Compound	Case	Method	Remark	Result
amorphous Si3N4 with surface densities of 4.3 NH2 and 4.3 NH per nm²	reaction N-H* + Ru(EtCp)2 → N-Ru(EtCp)* + EtCpH (Ru(EtCp)2 = bis(ethylcyclopentadienyl)ruthenium) at a full inhibitor layer of HCOOH (bound by HCOOH + NH2* → CHO2* + NH3; 4.3 per nm²), less one molecule per cell,, 1.16 nm² periodic slab model	ωB97M-V//r²SCAN+rVV10	not checked against measurements; its edge-sharing tetrahedra may be unusually reactive; one patch of a glass that a learned potential made; the slab has a lower form	reaction energy (from the separated reactants to the adsorbed products) 0.97 eV
non-crystalline InGaZnO4	Ga atom (bonded to 4 O; 2.41 Å from the defect) at interstitial H (charge -1; as a hydroxyl; nearest metals Ga at 2.3 Å, In at 2.4 Å, Ga at 2.4 Å, Ga at 2.6 Å and In at 3.0 Å)	HSE06 on r²SCAN geometries	such values missed their lab check; a learned potential made the glass; metals trap two of the electrons, and in HSE06 such forms are almost never as stable as charge +1; includes a lasting rearrangement of the glass	quadrupole coupling C_Q of ⁷¹Ga 19.3 MHz